Simulation summary

At the LDA level, In2Ga2AlSb5 (R3m) (remark: doubtful: it includes the strain energy of another functional's geometry) shows an E_f of -0.1 eV/atom.
According to r²SCAN, cubic PtTe (Fm-3m) (remark: doubtful: it includes the strain energy of another functional's geometry) has an E_f of -0.2 eV/atom.
At the revTPSS level, orthorhombic Pb₂HfTiO₆ (Amm2) (remark: doubtful: it includes the strain energy of another functional's geometry) shows an E_f of -2.4 eV/atom.
According to r²SCAN, rhombohedral AuVO₂ (R-3m) (ferromagnetic configuration) (remark: doubtful: it includes the strain energy of another functional's geometry) has an E_f of -1.7 eV/atom.
At the PET-OMAD-S (machine-learned potential) level, orthorhombic V₃CB₂ (Amm2) shows an E_f of -0.4 eV/atom.
According to WC, monoclinic Mg₃Pb₃S₄Se₂ (Cm) has an E_f of -1.0 eV/atom.
According to vdW-DF-C09, tetragonal ordered Hf₀.₅Zr₀.₅N (P4/nmm) (remark: doubtful: it includes the strain energy of another functional's geometry) has an E_f of -2.2 eV/atom.
According to LAK, rhombohedral HgZnSeTe (R3m) (remark: doubtful: it includes the strain energy of another functional's geometry) has an E_f of -0.3 eV/atom.